crystal & case & theory & remark & O 1s binding energy shift in the initial-state approximation, relative to the O mean in the pristine film [eV] & O 1s binding energy shift without final-state effects, relative to the same atom in the absence of the defect [eV] \\
\hline
amorphous InGaZnO_x (In/Ga/Zn molar ratio 4/2/3) & O atom (bonded to 4 In; 2.97 Å from the defect) at interstitial H (charge +1; as a hydroxyl; nearest metals Zn at 2.5 Å, In at 2.6 Å, Ga at 2.6 Å, In at 3.3 Å and Ga at 3.4 Å) & r²SCAN & not checked against measurements; a learned potential made the glass; includes a lasting rearrangement of the glass; without the cell's charged background, about 0.2 eV higher per unit of positive charge; with the core hole its sign may differ & 0.21 & -0.13 \\
amorphous oxide of In and Zn in the atomic ratio 1:5 & O atom (bonded to 1 In and 2 Zn; 3.73 Å from the defect) at an O vacancy (charge 0; the missing O was bonded to 4 Zn; nearest metals Zn at 1.4 Å, Zn at 1.7 Å, Zn at 2.1 Å, Zn at 2.5 Å and Zn at 3.6 Å) & r²SCAN & not checked against measurements; a learned potential made the glass; with the core hole its sign may differ & -0.02 & 0.21 \\